Crystal  System  Method  Remark  e33 [C m⁻²]  e31 [C m⁻²]  e32 [C m⁻²]  e15 [C m⁻²]  e24 [C m⁻²]
Hf0.5Zr0.5O2 (polar orthorhombic Pca2₁) doped with Ca on 3.12% of the cation sublattice and charge-balanced by vacancies on 1.56% of O sites  (001) film at +1% biaxial strain, one quasi-random Zr16Hf15CaO63 cell, single domain, axis 1 the long one and 3 along the polarization as counted from fluorite  DFT-LDA  not checked against measurements  -1.73  -1.33  -1.53  -0.23  0.64